Relaxed structures from a DFT study of an In vacancy near the interface of pseudomorphic In0.5Ga0.5As on InP(001)

They can include metastable forms and reference structures, such as a clean host or a free molecule. Learned potentials proposed many of the starting structures, and made any amorphous part.

A periodic cell (As56Ga24In71P40, charge -1), relaxed in r2SCAN:
191
Lattice="11.8138 0 0 0 11.8138 0 0 0 35.5036" pbc="T T T"
As 10.283 1.546 0.74
As 1.539 4.316 0.749
As 7.442 4.316 0.745
As 4.379 7.455 0.742
As 10.284 7.46 0.75
As 1.536 10.223 0.745
As 7.451 10.22 0.746
As 4.379 1.548 0.752
Ga 2.962 2.94 2.224
Ga 8.868 2.938 2.217
In 0.008 5.893 2.185
In 5.914 5.892 2.185
Ga 2.961 8.845 2.218
Ga 8.869 8.848 2.226
In 0.007 11.8 2.184
In 5.918 11.795 2.184
As 1.604 1.451 3.679
As 7.513 1.451 3.677
As 4.309 4.441 3.68
As 10.215 4.44 3.676
As 1.605 7.359 3.678
As 7.511 7.358 3.679
As 4.309 10.346 3.677
As 10.217 10.349 3.68
In 0.006 2.953 5.132
In 5.915 2.952 5.131
In 0.007 8.859 5.133
In 5.913 8.858 5.133
Ga 8.867 0 5.16
Ga 2.959 5.906 5.16
Ga 8.866 5.906 5.16
Ga 2.96 11.812 5.159
As 4.321 1.484 6.62
As 10.227 1.485 6.62
As 1.59 4.436 6.62
As 7.496 4.435 6.621
As 4.319 7.39 6.621
As 10.226 7.392 6.621
As 1.589 10.342 6.62
As 7.497 10.343 6.619
In 0.004 0.013 8.101
In 5.914 0.013 8.101
Ga 2.958 2.967 8.084
Ga 8.865 2.966 8.083
In 0.006 5.921 8.1
In 5.911 5.919 8.102
Ga 2.956 8.872 8.083
Ga 8.863 8.875 8.085
As 1.596 1.505 9.562
As 7.506 1.504 9.565
As 4.31 4.442 9.566
As 10.218 4.443 9.561
As 1.595 7.412 9.565
As 7.5 7.414 9.563
As 4.309 10.349 9.559
As 10.216 10.353 9.566
Ga 2.957 0.025 11.024
Ga 8.864 0.029 11.037
In 0.004 2.982 11.045
In 5.913 2.979 11.046
Ga 2.955 5.934 11.031
Ga 8.863 5.934 11.023
In 0.001 8.888 11.047
In 5.904 8.888 11.046
As 4.319 1.489 12.502
As 10.229 1.502 12.515
As 1.585 4.48 12.509
As 7.496 4.483 12.504
As 4.314 7.401 12.512
As 10.22 7.401 12.503
As 1.589 10.387 12.504
As 7.483 10.39 12.507
Ga 2.962 2.99 13.945
Ga 8.847 8.895 13.944
In 0.014 0.044 14.017
In 5.903 0.042 14.025
Ga 8.865 3.006 13.957
In 5.911 5.946 14.015
In 11.812 5.951 14.014
Ga 2.948 8.901 13.956
As 7.503 1.572 15.445
As 4.305 4.439 15.443
As 10.197 10.354 15.421
As 1.625 1.553 15.453
As 10.203 4.467 15.464
As 1.591 7.465 15.454
As 7.503 7.457 15.458
As 4.298 10.344 15.459
Ga 2.968 0.048 16.919
Ga 8.857 0.054 16.863
In 0.018 3.018 16.936
Ga 2.957 5.954 16.879
Ga 8.851 5.973 16.935
In 11.778 8.915 16.945
In 5.918 3.027 16.973
In 5.891 8.892 16.972
As 10.273 1.448 18.331
As 7.455 10.486 18.349
As 4.423 1.421 18.4
As 1.544 4.591 18.372
As 7.429 4.607 18.433
As 4.354 7.311 18.392
As 10.238 7.396 18.43
As 1.489 10.494 18.361
In 2.991 3.019 19.918
In 8.905 3.015 19.938
In 2.901 8.903 19.908
In 5.957 0.002 20.033
In 11.805 0.113 19.978
In 11.809 5.982 19.978
In 8.788 8.965 20.032
In 5.922 6.03 20.087
P 1.492 1.575 21.402
P 4.494 4.4 21.448
P 10.318 4.519 21.433
P 1.416 7.483 21.449
P 4.383 10.345 21.354
P 7.613 1.413 21.52
P 10.229 10.585 21.536
P 7.289 7.607 21.577
P 8.85 0.022 22.853
In 2.996 0.061 22.851
In 11.778 2.989 22.862
In 2.931 5.906 22.885
In 8.821 6.032 22.908
In 5.938 2.874 22.979
In 11.726 8.934 22.986
In 5.884 9.252 23.165
P 10.211 1.339 24.104
P 7.4 4.447 24.34
P 4.426 7.375 24.306
P 1.526 10.352 24.33
P 4.597 1.277 24.416
P 1.45 4.408 24.36
P 10.185 7.541 24.454
In 6.334 11.076 25.482
In 3.034 2.861 25.748
In 8.776 2.826 25.766
In 5.887 5.915 25.81
In 11.733 5.933 25.792
In 2.957 8.793 25.825
In 11.767 11.747 25.754
In 8.612 9.197 25.899
P 7.313 1.255 27.124
P 1.462 1.438 27.198
P 10.316 4.327 27.203
P 4.502 10.267 27.211
P 4.446 4.372 27.258
P 1.46 7.321 27.285
P 7.399 7.342 27.289
P 10.41 10.32 27.353
In 5.952 2.831 28.644
In 2.994 11.758 28.647
In 8.869 0.006 28.72
In 0.012 2.909 28.709
In 2.962 5.838 28.735
In 8.854 5.822 28.711
In 0.047 8.817 28.785
In 5.888 8.783 28.751
P 4.431 1.435 30.176
P 10.348 1.462 30.224
P 7.386 4.328 30.191
P 1.479 4.371 30.217
P 4.416 7.322 30.243
P 10.33 7.327 30.203
P 1.547 10.305 30.221
P 7.399 10.29 30.197
In 5.915 11.77 31.646
In 2.97 2.9 31.69
In 8.872 2.918 31.718
In 5.923 5.833 31.656
In 0.003 5.868 31.672
In 2.978 8.823 31.731
In 8.861 8.818 31.689
In 0.025 11.776 31.654
P 1.482 1.419 33.178
P 7.378 1.413 33.173
P 4.44 4.404 33.176
P 10.349 4.422 33.19
P 1.473 7.326 33.182
P 7.382 7.314 33.166
P 4.459 10.332 33.189
P 10.355 10.322 33.16
In 0.014 2.923 34.631
In 5.917 2.917 34.631
In 0.005 8.834 34.629
In 5.927 8.824 34.629
In 2.965 5.873 34.678
In 8.868 5.884 34.685
In 2.967 11.786 34.684
In 8.872 11.779 34.669

A periodic cell (As56Ga24In71P40, charge -1), relaxed in r2SCAN:
191
Lattice="11.8138 0 0 0 11.8138 0 0 0 35.5036" pbc="T T T"
As 1.547 4.342 0.749
As 7.454 10.253 0.749
As 4.389 1.574 0.751
As 10.295 1.576 0.752
As 7.454 4.341 0.755
As 4.387 7.481 0.752
As 10.297 7.478 0.753
As 1.546 10.247 0.755
Ga 2.959 2.953 2.228
Ga 8.867 2.952 2.232
In 0.006 5.902 2.198
In 5.911 5.904 2.196
Ga 2.96 8.859 2.232
Ga 8.867 8.861 2.227
In 0.004 11.811 2.196
In 5.911 11.81 2.197
As 1.602 1.459 3.681
As 7.509 1.458 3.683
As 4.305 4.446 3.683
As 10.213 4.445 3.687
As 1.603 7.365 3.683
As 7.51 7.367 3.68
As 4.305 10.353 3.686
As 10.212 10.353 3.683
In 5.899 2.946 5.141
In 11.807 2.943 5.145
In 5.901 8.851 5.143
In 11.807 8.852 5.142
Ga 2.947 5.901 5.168
Ga 8.853 5.903 5.168
Ga 2.945 11.809 5.169
Ga 8.853 11.807 5.168
As 4.306 1.473 6.625
As 10.213 1.469 6.627
As 1.577 4.425 6.624
As 7.482 4.426 6.623
As 4.307 7.377 6.626
As 10.213 7.379 6.625
As 1.574 10.333 6.625
As 7.484 10.331 6.625
Ga 2.934 2.944 8.093
Ga 8.839 2.943 8.09
In 5.886 5.892 8.112
In 11.795 5.895 8.109
Ga 2.934 8.851 8.09
Ga 8.841 8.85 8.093
In 5.886 11.802 8.108
In 11.79 11.799 8.116
As 1.571 1.476 9.566
As 7.475 1.478 9.566
As 4.285 4.411 9.573
As 10.193 4.411 9.563
As 1.572 7.383 9.565
As 7.479 7.381 9.566
As 4.287 10.318 9.565
As 10.188 10.317 9.576
Ga 2.92 5.895 11.037
Ga 8.83 5.889 11.032
Ga 2.921 11.798 11.032
Ga 8.818 11.802 11.039
In 5.873 2.934 11.062
In 11.781 2.939 11.054
In 5.876 8.845 11.053
In 11.783 8.84 11.058
As 4.276 1.441 12.513
As 10.187 1.446 12.506
As 1.547 4.436 12.512
As 7.463 4.431 12.509
As 10.19 7.344 12.509
As 4.282 7.358 12.51
As 1.553 10.342 12.506
As 7.444 10.345 12.518
Ga 8.823 8.847 13.947
Ga 2.903 2.932 13.957
Ga 8.815 2.926 13.961
In 5.87 5.893 14.014
In 11.763 5.879 14.034
Ga 2.91 8.847 13.96
In 5.834 11.783 14.046
In 11.768 11.795 14.017
As 7.47 1.466 15.446
As 4.263 4.379 15.43
As 1.549 7.409 15.447
As 7.465 7.415 15.436
As 10.18 10.275 15.444
As 1.54 1.493 15.456
As 10.166 4.36 15.466
As 4.209 10.293 15.494
In 5.852 2.915 16.936
Ga 2.904 5.886 16.863
Ga 8.809 5.899 16.874
Ga 8.814 11.758 16.897
In 11.749 2.898 17.003
In 5.866 8.858 16.962
In 11.791 8.866 16.987
Ga 2.825 11.796 16.96
As 7.402 4.501 18.318
As 4.294 7.282 18.343
As 4.316 1.344 18.364
As 10.175 1.333 18.413
As 1.502 4.505 18.354
As 10.249 7.264 18.363
As 7.398 10.418 18.396
As 1.355 10.479 18.527
In 2.873 2.89 19.921
In 5.805 5.823 19.902
In 8.776 8.767 19.938
In 2.943 8.906 19.923
In 5.945 0.11 20.026
In 8.727 2.919 19.966
In 11.795 5.885 19.98
In 11.477 11.788 20.265
P 7.328 7.236 21.343
P 10.365 4.334 21.382
P 4.376 4.354 21.402
P 1.467 7.419 21.391
P 4.507 10.302 21.398
P 1.406 1.439 21.456
P 7.513 1.372 21.522
P 9.912 10.137 21.821
In 6.006 2.917 22.78
In 8.885 5.828 22.818
In 6.228 8.987 22.828
In 2.944 11.723 22.832
In 3.034 5.984 22.851
In 11.785 8.773 22.942
In 11.788 2.915 22.999
P 8.291 10.563 23.463
P 10.236 1.323 24.175
P 4.433 1.475 24.258
P 7.396 4.407 24.335
P 1.564 4.46 24.317
P 4.586 7.499 24.267
P 10.395 7.213 24.364
P 1.452 10.325 24.354
In 8.959 8.986 25.489
In 11.783 0.111 25.744
In 8.986 2.903 25.671
In 2.994 8.852 25.737
In 2.999 2.98 25.795
In 5.972 5.959 25.767
In 0.085 5.838 25.855
In 5.71 0.281 26.024
P 7.486 7.512 27.136
P 10.371 10.342 27.208
P 1.526 1.489 27.269
P 7.482 1.513 27.281
P 10.358 4.396 27.281
P 4.5 4.462 27.258
P 1.542 7.39 27.274
P 4.457 10.316 27.281
In 0.038 2.949 28.748
In 3.006 5.909 28.748
In 8.904 5.982 28.654
In 0.023 8.881 28.695
In 6 8.852 28.717
In 8.916 11.768 28.733
In 2.97 0.021 28.764
In 5.962 2.997 28.753
P 4.474 1.504 30.221
P 10.362 1.473 30.221
P 1.52 4.43 30.227
P 7.455 4.482 30.193
P 4.485 7.408 30.209
P 10.371 7.41 30.205
P 1.507 10.327 30.219
P 7.424 10.334 30.237
In 0.028 0 31.684
In 5.94 0.011 31.684
In 2.986 2.961 31.722
In 8.896 2.973 31.694
In 0.027 5.918 31.667
In 5.946 5.916 31.677
In 2.994 8.864 31.706
In 8.899 8.859 31.719
P 1.498 1.458 33.185
P 7.41 1.476 33.175
P 4.469 4.464 33.184
P 10.371 4.463 33.179
P 1.501 7.369 33.175
P 7.408 7.367 33.19
P 4.462 10.369 33.184
P 10.37 10.363 33.192
In 0.019 2.956 34.637
In 5.929 2.956 34.641
In 0.025 8.857 34.642
In 5.927 8.862 34.641
In 2.972 0 34.695
In 8.879 0.009 34.688
In 2.973 5.911 34.688
In 8.882 5.905 34.694

A periodic cell (As56Ga24In71P40, charge -1), relaxed in r2SCAN:
191
Lattice="11.8138 0 0 0 11.8138 0 0 0 35.5036" pbc="T T T"
As 4.374 1.571 0.755
As 10.28 1.571 0.754
As 1.532 4.337 0.755
As 7.44 4.337 0.755
As 4.373 7.479 0.755
As 10.28 7.478 0.755
As 1.532 10.244 0.755
As 7.44 10.244 0.754
In -0.001 0.001 2.19
In 5.907 0 2.19
Ga 2.953 2.954 2.228
Ga 8.86 2.954 2.227
In 0 5.908 2.19
In 5.906 5.907 2.19
Ga 2.953 8.861 2.228
Ga 8.859 8.861 2.227
As 1.601 1.459 3.68
As 7.509 1.459 3.68
As 4.304 4.449 3.68
As 10.211 4.449 3.68
As 1.601 7.366 3.68
As 7.508 7.366 3.68
As 4.305 10.356 3.68
As 10.211 10.356 3.68
In -0.001 2.954 5.131
In 5.907 2.954 5.131
In -0.001 8.861 5.131
In 5.907 8.861 5.131
Ga 2.953 0.001 5.159
Ga 8.86 0.001 5.16
Ga 2.953 5.907 5.16
Ga 8.86 5.907 5.159
As 4.318 1.478 6.616
As 10.225 1.479 6.616
As 1.588 4.429 6.616
As 7.495 4.429 6.616
As 4.318 7.386 6.616
As 10.225 7.386 6.616
As 1.588 10.336 6.616
As 7.495 10.336 6.616
In 0 0 8.094
In 5.907 0.001 8.094
Ga 2.953 2.953 8.077
Ga 8.86 2.954 8.077
In -0.001 5.907 8.093
In 5.907 5.908 8.093
Ga 2.953 8.861 8.077
Ga 8.86 8.861 8.077
As 1.596 1.484 9.553
As 7.503 1.485 9.553
As 4.311 4.423 9.551
As 10.217 4.423 9.553
As 1.595 7.392 9.551
As 7.503 7.392 9.553
As 4.31 10.33 9.553
As 10.217 10.33 9.553
Ga 2.953 0 11.016
Ga 8.86 0 11.017
In 5.906 2.954 11.033
In 11.812 2.952 11.034
Ga 2.953 5.907 11.012
Ga 8.86 5.907 11.016
In 0 8.861 11.033
In 5.908 8.862 11.034
As 4.319 1.46 12.49
As 10.225 1.46 12.492
As 1.587 4.448 12.487
As 7.494 4.446 12.489
As 4.319 7.367 12.487
As 10.225 7.368 12.489
As 1.587 10.354 12.49
As 7.494 10.355 12.492
Ga 2.952 2.954 13.932
Ga 8.858 2.953 13.937
Ga 2.954 8.86 13.932
Ga 8.861 8.861 13.937
In 0 -0.001 14.002
In 5.906 0.002 14.002
In -0.001 5.906 13.996
In 5.907 5.908 13.996
As 1.602 1.515 15.425
As 7.509 1.51 15.431
As 4.304 4.398 15.425
As 10.214 4.396 15.424
As 1.602 7.416 15.425
As 7.505 7.419 15.425
As 4.304 10.3 15.426
As 10.211 10.304 15.431
Ga 2.953 0 16.87
Ga 8.86 0 16.889
In 11.808 2.948 16.948
In 5.905 2.955 16.948
Ga 2.953 5.907 16.874
Ga 8.86 5.907 16.869
In 0.001 8.859 16.948
In 5.912 8.867 16.948
As 4.369 1.373 18.354
As 10.276 1.379 18.36
As 1.539 4.53 18.352
As 7.446 4.534 18.352
As 4.367 7.284 18.352
As 10.274 7.281 18.352
As 1.537 10.441 18.354
As 7.443 10.435 18.36
In 2.941 2.938 19.941
In 2.964 8.876 19.941
In 5.954 0.043 20.026
In 8.816 2.913 19.971
In 5.918 5.918 19.993
In 11.802 5.897 19.993
In 8.904 8.901 19.971
In 11.765 11.771 20.026
P 1.444 1.502 21.413
P 4.449 4.393 21.405
P 10.347 4.385 21.412
P 1.457 7.421 21.405
P 7.373 7.43 21.412
P 4.462 10.312 21.413
P 7.459 1.426 21.477
P 10.26 10.388 21.477
In 2.953 0 22.857
In 5.961 2.901 22.909
In 2.953 5.907 22.887
In 8.86 5.907 22.858
In 11.758 8.914 22.908
In 11.72 2.862 23.001
In 6 8.952 23.001
P 10.133 1.274 24.141
P 7.586 10.54 24.141
P 1.466 4.422 24.331
P 4.44 7.393 24.331
P 4.44 1.451 24.353
P 7.407 4.424 24.355
P 10.313 7.391 24.355
P 1.465 10.363 24.353
In 11.712 0.091 25.732
In 8.951 2.855 25.733
In 8.769 8.959 25.732
In 6.007 11.724 25.733
In 2.952 2.943 25.813
In 5.915 5.909 25.814
In 11.804 5.906 25.814
In 2.954 8.871 25.813
P 1.457 1.465 27.268
P 7.387 1.472 27.254
P 4.433 4.428 27.284
P 10.326 4.414 27.27
P 1.473 7.386 27.284
P 7.393 7.401 27.27
P 10.332 10.343 27.254
P 4.449 10.35 27.268
In 2.953 0 28.733
In 8.86 0 28.73
In 5.923 2.938 28.735
In 0.002 2.956 28.743
In 8.86 5.907 28.734
In 5.904 8.859 28.742
In 11.797 8.877 28.734
In 2.953 5.907 28.756
P 4.424 1.484 30.227
P 10.33 1.484 30.23
P 1.481 4.422 30.238
P 7.389 4.422 30.228
P 4.425 7.393 30.238
P 10.33 7.393 30.228
P 1.482 10.33 30.227
P 7.389 10.331 30.23
In 0 0.002 31.679
In 5.906 -0.001 31.679
In 2.957 2.952 31.723
In 8.861 2.954 31.719
In 5.909 5.904 31.683
In 11.811 5.911 31.683
In 2.949 8.864 31.723
In 8.858 8.861 31.719
P 1.47 1.453 33.192
P 7.376 1.454 33.19
P 4.437 4.454 33.194
P 10.342 4.455 33.192
P 1.469 7.362 33.194
P 7.377 7.36 33.192
P 4.435 10.362 33.192
P 10.343 10.361 33.19
In 0 2.954 34.64
In 5.908 2.953 34.641
In 5.906 8.861 34.64
In 11.812 8.863 34.641
In 2.953 0.001 34.694
In 8.86 0.001 34.691
In 2.953 5.907 34.694
In 8.86 5.907 34.694

A periodic cell (As56Ga24In71P40, net moment 1 μB), relaxed in r2SCAN:
191
Lattice="11.8138 0 0 0 11.8138 0 0 0 35.5036" pbc="T T T"
As 4.386 1.56 0.748
As 10.29 1.553 0.747
As 1.544 4.327 0.748
As 7.447 4.323 0.747
As 4.383 7.463 0.748
As 10.292 7.466 0.749
As 1.54 10.231 0.748
As 7.453 10.233 0.747
Ga 2.961 2.947 2.229
Ga 8.866 2.944 2.227
In 0.008 5.897 2.195
In 5.914 5.896 2.195
Ga 2.96 8.852 2.228
Ga 8.868 8.854 2.229
In 0.007 11.803 2.196
In 5.917 11.805 2.193
As 1.6 1.462 3.68
As 7.507 1.461 3.681
As 4.303 4.449 3.682
As 10.209 4.447 3.679
As 1.6 7.368 3.681
As 7.507 7.369 3.68
As 4.304 10.355 3.679
As 10.209 10.356 3.684
In 5.903 2.957 5.14
In 11.808 2.957 5.141
In 5.903 8.865 5.141
In 11.81 8.863 5.14
Ga 2.949 0.006 5.165
Ga 8.855 0.007 5.168
Ga 2.949 5.913 5.166
Ga 8.856 5.913 5.165
As 4.305 1.492 6.624
As 10.209 1.493 6.627
As 1.573 4.446 6.623
As 7.481 4.446 6.622
As 4.304 7.399 6.625
As 10.212 7.399 6.625
As 1.574 10.351 6.622
As 7.48 10.354 6.626
In 5.891 0.021 8.111
In 11.797 0.016 8.106
Ga 2.937 2.973 8.087
Ga 8.84 2.975 8.091
In 5.891 5.924 8.106
In 11.798 5.925 8.108
Ga 2.936 8.88 8.089
Ga 8.845 8.881 8.089
As 1.571 1.512 9.564
As 7.472 1.521 9.575
As 4.285 4.451 9.567
As 10.19 4.453 9.569
As 1.57 7.421 9.57
As 7.478 7.42 9.565
As 4.284 10.358 9.568
As 10.191 10.358 9.57
Ga 2.923 0.033 11.031
Ga 8.83 0.037 11.032
In 11.785 2.981 11.045
Ga 2.928 5.938 11.031
Ga 8.832 5.943 11.033
In 5.882 8.893 11.047
In 5.873 2.993 11.064
In 11.785 8.891 11.055
As 4.272 1.5 12.517
As 10.188 1.504 12.512
As 1.55 4.483 12.504
As 7.457 4.5 12.519
As 4.287 7.41 12.509
As 10.183 7.413 12.518
As 1.549 10.398 12.514
As 7.455 10.398 12.509
Ga 2.921 8.907 13.946
In 5.867 0.048 14.019
In 11.77 0.044 14.023
Ga 2.896 2.991 13.959
Ga 8.816 2.999 13.954
In 11.773 5.942 14.008
In 5.88 5.977 14.032
Ga 8.818 8.916 13.959
As 4.269 4.44 15.426
As 1.556 7.467 15.431
As 7.477 1.548 15.451
As 1.526 1.564 15.479
As 10.157 4.458 15.453
As 7.461 7.514 15.484
As 4.25 10.363 15.456
As 10.16 10.362 15.47
Ga 2.915 5.953 16.839
Ga 2.892 0.049 16.897
Ga 8.814 0.054 16.928
In 5.863 3 16.939
Ga 8.816 5.98 16.892
In 11.772 8.905 16.947
In 11.697 2.989 16.994
In 5.877 8.997 17.009
As 1.484 4.583 18.316
As 7.423 4.563 18.347
As 4.321 7.346 18.321
As 4.349 1.4 18.359
As 10.221 7.376 18.405
As 1.455 10.489 18.401
As 10.11 1.473 18.481
As 7.357 10.626 18.498
In 2.92 3.009 19.842
In 5.854 5.943 19.899
In 11.782 5.938 19.948
In 2.93 8.901 19.899
In 11.731 0.101 20.001
In 8.757 8.95 19.95
In 8.585 2.968 20.138
In 5.907 0.307 20.222
P 4.481 4.359 21.338
P 1.525 1.486 21.389
P 10.345 4.396 21.379
P 1.517 7.367 21.384
P 7.392 7.356 21.391
P 4.456 10.324 21.377
P 10.287 10.373 21.556
In 6.176 2.64 22.308
In 11.81 2.902 22.815
In 3.015 5.841 22.823
In 5.954 8.866 22.815
In 8.885 5.853 22.873
In 0.059 8.796 22.893
In 2.999 11.782 22.877
P 9.652 11.015 23.623
P 7.348 4.244 24.133
P 10.286 1.279 24.243
P 4.591 1.502 24.157
P 7.574 10.386 24.248
P 1.501 4.362 24.308
P 10.364 7.328 24.341
P 4.499 7.352 24.305
P 1.524 10.303 24.343
In 5.972 0.047 25.719
In 3.07 2.896 25.707
In 8.807 2.88 25.712
In 5.96 5.772 25.692
In 0.041 5.845 25.792
In 3.012 8.811 25.791
In 8.9 8.797 25.834
In 0.056 11.768 25.833
P 1.576 1.449 27.232
P 10.359 4.318 27.196
P 4.476 4.381 27.241
P 7.402 7.268 27.224
P 4.538 10.307 27.2
P 7.424 1.431 27.284
P 1.517 7.336 27.259
P 10.376 10.293 27.295
In 0.057 2.898 28.709
In 5.938 2.917 28.744
In 8.905 5.82 28.707
In 2.998 5.858 28.73
In 5.958 8.791 28.706
In 3.034 11.762 28.709
In 0.047 8.809 28.753
In 8.903 11.766 28.767
P 4.462 1.443 30.218
P 10.381 1.454 30.214
P 1.512 4.382 30.203
P 7.426 4.381 30.219
P 10.358 7.328 30.197
P 4.46 7.356 30.204
P 1.54 10.297 30.199
P 7.414 10.271 30.21
In 2.98 2.914 31.713
In 8.9 2.917 31.721
In 0.032 5.865 31.674
In 5.942 5.875 31.674
In 2.991 8.825 31.715
In 8.893 8.809 31.708
In 0.047 11.776 31.67
In 5.94 11.767 31.678
P 1.495 1.426 33.182
P 7.405 1.421 33.174
P 4.458 4.426 33.171
P 10.368 4.427 33.184
P 1.494 7.333 33.172
P 7.401 7.332 33.182
P 4.459 10.332 33.184
P 10.372 10.326 33.163
In 0.022 2.927 34.644
In 5.929 2.927 34.633
In 0.023 8.834 34.636
In 5.93 8.835 34.643
In 2.976 5.883 34.687
In 8.883 5.883 34.696
In 2.976 11.79 34.696
In 8.889 11.783 34.684

A periodic cell (As56Ga24In71P40, net moment 1 μB), relaxed in r2SCAN:
191
Lattice="11.8138 0 0 0 11.8138 0 0 0 35.5036" pbc="T T T"
As 4.38 1.578 0.757
As 10.286 1.577 0.755
As 1.538 4.343 0.756
As 7.445 4.343 0.757
As 4.379 7.484 0.757
As 10.287 7.484 0.757
As 1.538 10.25 0.757
As 7.447 10.251 0.756
In 0.003 0.005 2.193
In 5.911 0.005 2.193
Ga 2.957 2.958 2.23
Ga 8.864 2.958 2.23
In 0.004 5.911 2.193
In 5.91 5.912 2.193
Ga 2.957 8.865 2.23
Ga 8.865 8.866 2.23
As 1.605 1.463 3.68
As 7.513 1.463 3.68
As 4.308 4.453 3.68
As 10.215 4.453 3.68
As 1.606 7.369 3.68
As 7.513 7.37 3.679
As 4.308 10.36 3.68
As 10.215 10.36 3.681
In 0.001 2.955 5.13
In 5.908 2.956 5.13
In 0.002 8.863 5.13
In 5.909 8.863 5.129
Ga 2.955 0.003 5.159
Ga 8.862 0.003 5.159
Ga 2.955 5.91 5.159
Ga 8.862 5.91 5.159
As 4.32 1.481 6.614
As 10.227 1.48 6.615
As 1.589 4.43 6.614
As 7.497 4.43 6.614
As 4.32 7.388 6.614
As 10.227 7.388 6.614
As 1.589 10.337 6.614
As 7.497 10.337 6.614
In 5.906 0 8.089
In 11.812 -0.001 8.09
Ga 2.952 2.953 8.073
Ga 8.859 2.953 8.075
In -0.001 5.906 8.088
In 5.907 5.907 8.088
Ga 2.953 8.861 8.073
Ga 8.86 8.861 8.074
As 1.595 1.482 9.549
As 4.31 4.423 9.548
As 10.217 4.423 9.549
As 1.595 7.39 9.548
As 7.502 7.389 9.549
As 4.31 10.331 9.549
As 7.502 1.481 9.55
As 10.215 10.33 9.551
In 11.809 2.949 11.026
In 5.904 2.951 11.025
Ga 2.95 5.905 11.008
Ga 8.858 5.905 11.01
In 5.905 8.859 11.025
In 11.811 8.857 11.025
Ga 2.951 11.812 11.011
Ga 8.857 11.81 11.014
As 4.316 1.459 12.485
As 10.223 1.458 12.487
As 1.584 4.442 12.482
As 7.492 4.441 12.483
As 4.316 7.366 12.482
As 10.223 7.366 12.484
As 1.584 10.349 12.484
As 7.49 10.347 12.489
Ga 2.947 2.949 13.927
Ga 8.854 2.949 13.93
Ga 2.95 8.856 13.926
Ga 8.857 8.854 13.932
In 5.903 5.904 13.985
In 11.808 5.9 13.987
In 5.899 11.81 13.993
In 11.81 11.808 13.992
As 1.594 1.508 15.421
As 7.504 1.502 15.421
As 4.299 4.397 15.416
As 10.21 4.39 15.42
As 1.598 7.409 15.416
As 7.503 7.405 15.422
As 4.294 10.299 15.422
As 10.206 10.301 15.422
In 5.899 2.948 16.933
In 11.801 2.94 16.942
Ga 2.946 5.9 16.867
Ga 8.855 5.893 16.869
In 5.907 8.861 16.931
In 11.807 8.851 16.933
Ga 2.94 11.809 16.869
Ga 8.855 11.81 16.88
As 4.36 1.373 18.344
As 1.532 4.523 18.345
As 4.364 7.28 18.337
As 10.272 7.273 18.343
As 7.437 10.428 18.346
As 10.269 1.371 18.358
As 7.446 4.506 18.351
As 1.511 10.44 18.352
In 2.932 2.932 19.933
In 2.945 8.865 19.913
In 8.915 8.909 19.948
In 5.959 0.053 20.001
In 8.807 2.885 19.986
In 5.908 5.899 19.965
In 11.796 5.888 19.984
In 11.738 11.759 20.039
P 1.435 1.493 21.408
P 4.441 4.391 21.394
P 10.338 4.378 21.409
P 1.455 7.415 21.394
P 7.388 7.407 21.374
P 4.438 10.327 21.373
P 7.456 1.388 21.502
P 10.219 10.392 21.503
In 5.968 2.914 22.884
In 2.939 5.894 22.871
In 8.857 5.899 22.856
In 5.91 8.863 22.865
In 11.77 8.923 22.881
In 2.943 11.812 22.855
In 11.708 2.849 22.989
P 10.125 1.268 24.155
P 4.42 1.488 24.33
P 1.456 4.413 24.322
P 4.425 7.379 24.334
P 10.35 7.372 24.33
P 1.463 10.366 24.349
P 7.408 4.423 24.351
P 7.353 10.306 24.38
In 11.735 0.112 25.732
In 8.971 2.878 25.732
In 5.926 0.057 25.813
In 2.946 2.967 25.817
In 0.013 5.9 25.818
In 5.925 5.906 25.81
In 2.95 8.881 25.808
In 8.917 8.877 25.815
P 1.468 1.478 27.273
P 7.414 1.512 27.279
P 4.439 4.441 27.285
P 10.339 4.426 27.275
P 1.485 7.392 27.285
P 7.395 7.402 27.274
P 4.449 10.351 27.272
P 10.372 10.37 27.279
In 2.956 0.017 28.748
In 8.876 5.911 28.749
In 8.864 0.005 28.751
In 0.01 2.965 28.753
In 5.926 2.965 28.756
In 2.962 5.917 28.766
In 0.01 8.88 28.756
In 5.918 8.874 28.756
P 4.434 1.496 30.231
P 10.338 1.493 30.233
P 1.49 4.431 30.241
P 7.399 4.439 30.237
P 4.436 7.404 30.237
P 10.341 7.403 30.232
P 1.498 10.341 30.237
P 7.397 10.339 30.24
In 0.007 0.012 31.689
In 5.912 0.01 31.691
In 2.963 2.961 31.732
In 8.871 2.962 31.73
In 0.006 5.918 31.692
In 5.917 5.918 31.695
In 2.963 8.871 31.736
In 8.869 8.868 31.732
P 1.479 1.462 33.195
P 7.384 1.464 33.193
P 4.444 4.463 33.195
P 10.35 4.463 33.195
P 1.478 7.37 33.195
P 7.386 7.37 33.198
P 4.445 10.371 33.198
P 10.352 10.369 33.193
In 0.006 2.961 34.646
In 5.914 2.961 34.647
In 0.006 8.868 34.647
In 5.914 8.868 34.649
In 2.959 0.008 34.701
In 8.867 0.008 34.697
In 2.959 5.914 34.7
In 8.867 5.913 34.701
